DFT results

Q: What does HSE06 ΔSCF on r2SCAN+rVV10 geometries give for a surface Hf atom (bonded to 6 O; 2.3 Å below the adsorbate-free surface's top heavy atom) beside intact adsorbed hexafluoroacetylacetone (enol) on hydroxyl-terminated monoclinic HfO2 (-111) (terminal OH: 2.3 nm⁻², bridging OH: 2.3 nm⁻², H2O: 2.3 nm⁻²) (adsorbate coverage of 0.76 per nm²) (remark: its lab check passed, but had no case like this; its calibration, in a metal, may not carry over; at best metastable, as a reacted form is lower; a bond of the surface opens; less sure for a transition metal in a compound)?
A: The Hf 4f7/2 BE (vs. E_vac of the adsorbate-free surface, one-point calibration to experiment) is 20.92 eV.